First-principles data

1. theta-aluminum(III) oxide in No. 12, Mg at the Al position, charge +1, spin 1, on the Al site with 6 O at a mean 1.93 Å, about Cs symmetry, nucleus: Mg with 6 O at 1.94 to 2.12 Å, part of the defect, 2.11 Å from the atom with the most spin: HSE06 hybrid DFT (remark: the isotropic part lacks core polarization) isotropic ²⁵Mg hyperfine coupling a 1.87 MHz, axial ²⁵Mg hyperfine coupling b (A∥ = a + 2b) 0.12 MHz
2. periclase (magnesium monoxide), B at the Mg position paired with Na at the Mg position, charge +1, spin 1/2, about C1 symmetry, nucleus: Mg with 6 O at 2.05 to 2.15 Å, 2.15 Å from the atom with the most spin: r2SCAN on HSE06 geometries (remark: the isotropic part lacks core polarization) isotropic ²⁵Mg hyperfine coupling a 2.14 MHz, axial ²⁵Mg hyperfine coupling b (A∥ = a + 2b) -0.20 MHz
3. wurtzite aluminium nitride, Be at the Al position paired with Mg at the Al position, charge -1, spin 1/2, about Cs symmetry, nucleus: Mg with 4 N at 1.98 to 2.20 Å, part of the defect, 2.2 Å from the atom with the most spin: PBEsol on HSE06 geometries (remark: the isotropic part lacks core polarization) isotropic ²⁵Mg hyperfine coupling a 3.07 MHz, axial ²⁵Mg hyperfine coupling b (A∥ = a + 2b) -1.71 MHz
4. 4H-carborundum, Be at the Si position paired with Mg at the Si position, 4H polytype, charge -1, spin 1/2, on the hexagonal site of Si and the hexagonal site of Si, about C1 symmetry, nucleus: Mg with 4 C at 2.06 to 2.19 Å, part of the defect, 2.17 Å from the atom with the most spin: r2SCAN on HSE06 geometries (remark: may be spin-contaminated; the isotropic part lacks core polarization) isotropic ²⁵Mg hyperfine coupling a 4.47 MHz, axial ²⁵Mg hyperfine coupling b (A∥ = a + 2b) 2.26 MHz